DFT results

DFT (PBEsol) run on Co2Ni2GeSi3 (space group Pm, monoclinic) finished: density of states within about 0.2 eV of the Fermi level = 0.344 states/eV per atom
RPBE run on NbC (niobium monocarbide) (space group P-6m2, hexagonal), on the lattice of NbN finished: density of states within about 0.2 eV of the Fermi level = 0.713 states/eV per atom, mean Fermi velocity = 4.132 10⁵ m/s
PW91 run on simple cubic bismuth finished: density of states within about 0.2 eV of the Fermi level = 0.535 states/eV per atom, mean Fermi velocity = 17.14 10⁵ m/s
PBE+D3(BJ) run on WReS4 (space group P-6m2) finished: density of states within about 0.2 eV of the Fermi level = 0.593 states/eV per atom
DFT (r2SCAN) run on ZrMoP2 (space group Imm2, orthorhombic), +1% uniaxial strain along [001] finished: density of states within about 0.2 eV of the Fermi level = 0.241 states/eV per atom
DFT (PBEsol) run on TiTaNbSi3 (space group I4mm, tetragonal) finished: density of states within about 0.2 eV of the Fermi level = 0.632 states/eV per atom, Drude plasma energy (mean over directions) = 4.752 eV, Drude plasma energy (in the basal plane) = 4.747 eV, Drude plasma energy (along c) = 4.762 eV, resistivity times mean free path, ρλ (mean over directions) = 10.38 10⁻¹⁶ Ω m², resistivity times mean free path, ρλ (in the basal plane) = 10.25 10⁻¹⁶ Ω m²
DFT (PBE) run on YNi2B2C (space group I4/mmm) finished: density of states within about 0.2 eV of the Fermi level = 0.504 states/eV per atom
DFT (PBEsol) run on TiCr3Al2C2 (space group P3m1, trigonal), -1.2% uniaxial strain along [11-20] finished: density of states within about 0.2 eV of the Fermi level = 0.593 states/eV per atom, energy relative to the unstrained cell = 1.751 meV/atom, uniaxial stress, positive in tension = -4.034 GPa
DFT (r2SCAN) run on Ge3Sn (space group P21/m, monoclinic) finished: density of states within about 0.2 eV of the Fermi level = 0.086 states/eV per atom
DFT (PBEsol) run on YTaAg3Ga3 (space group P-4m2), +1.5% biaxial strain in the (110) plane (remark: doubtful) finished: density of states within about 0.2 eV of the Fermi level = 0.558 states/eV per atom
DFT (PBEsol) run on Hg6Sb3As (space group R-3m, rhombohedral), on the lattice of Cd6Sb3As (remark: doubtful) finished: density of states within about 0.2 eV of the Fermi level = 0.441 states/eV per atom
DFT (r2SCAN) run on L12 ZrIr3 (space group Pm-3m) finished: density of states within about 0.2 eV of the Fermi level = 0.634 states/eV per atom, mean Fermi velocity = 5.334 10⁵ m/s
DFT (PBEsol) run on TaNbRu5Co (space group Immm, orthorhombic), -1.5% uniaxial strain along [100] finished: density of states within about 0.2 eV of the Fermi level = 1.144 states/eV per atom
AM05 run on Mg3AsBi (space group Cmme, orthorhombic) (remark: doubtful: it relaxed to a cell whose proportions differ from the given one's by over 8%) finished: density of states within about 0.2 eV of the Fermi level = 0.248 states/eV per atom
DFT (PBEsol) run on ZrNbCSi (space group R3m, rhombohedral) finished: density of states within about 0.2 eV of the Fermi level = 0.673 states/eV per atom, mean Fermi velocity = 3.605 10⁵ m/s
TPSS run on TaTiCN (space group P4/mmm, tetragonal), +5.4% shear strain between [001] and [100] finished: density of states within about 0.2 eV of the Fermi level = 0.345 states/eV per atom, mean Fermi velocity = 7.884 10⁵ m/s, energy relative to the unstrained cell = 14.90 meV/atom, shear stress = 8.594 GPa
rev-vdW-DF2 run on CoZrH3 (space group Cmcm, orthorhombic), no spin finished: density of states within about 0.2 eV of the Fermi level = 0.511 states/eV per atom, energy relative to the ferromagnetic start = 0.42 meV per Co atom
DFT (PBE) run on AlCu (space group R-3m) finished: density of states within about 0.2 eV of the Fermi level = 0.314 states/eV per atom, mean Fermi velocity = 9.640 10⁵ m/s, energy relative to the P-1 structure = 100.6 meV/atom
PBEsol+SOC run on AgCd (space group P-6m2, hexagonal) finished: density of states within about 0.2 eV of the Fermi level = 0.317 states/eV per atom, mean Fermi velocity = 12.45 10⁵ m/s
WC run on RuCo2Ni (space group P-6m2, hexagonal) finished: density of states within about 0.2 eV of the Fermi level = 1.160 states/eV per atom, mean Fermi velocity = 2.920 10⁵ m/s, spin polarisation near the Fermi level = -34.95 %, largest spin moment on one atom = 1.431 μB
DFT (r2SCAN) run on corundum V2O3 (space group R-3c), +1.5% biaxial strain in the (0001) plane (remark: doubtful) finished: density of states within about 0.2 eV of the Fermi level = 0.591 states/eV per atom, spin polarisation near the Fermi level = 97.36 %
AM05 run on TiPt3Si4 (space group Pm, monoclinic), -2.25% biaxial strain in the (001) plane (remark: doubtful: the average over energy may be far from the value at the Fermi level itself, and can even change the other way) finished: density of states within about 0.2 eV of the Fermi level = 0.564 states/eV per atom
SCAN run on SiPb (space group I-4m2) finished: density of states within about 0.2 eV of the Fermi level = 0.434 states/eV per atom, mean Fermi velocity = 12.36 10⁵ m/s
DFT (PBE) run on Ge2Sn3 (space group R-3m, rhombohedral) (remark: doubtful) finished: density of states within about 0.2 eV of the Fermi level = 0.082 states/eV per atom